{"formula": "BiNiSe", "sg": "P3m1", "xc": "r2SCAN+rVV10", "ε2^inter(3 eV)": 11, "ε2^inter(5 eV)": 5.5}
{"formula": "C₈H₁₆CuIN₄S₂", "sg": "#15", "xc": "r2SCAN+rVV10", "calculated smallest direct gap [eV]": 3.27, "calculated E_gap with SO coupling [eV]": 3.24}
{"formula": "Ti₃Rh₄In", "sg": "#166", "xc": "r²SCAN", "reflectance dip wavelength [nm]": 600, "reflectance at the dip [%]": 45}
{"formula": "C₁₆H₁₂F₁₆I₂N₂", "sg": "#2", "xc": "r2SCAN+rVV10", "formation energy from the elements [eV per atom]": -0.76}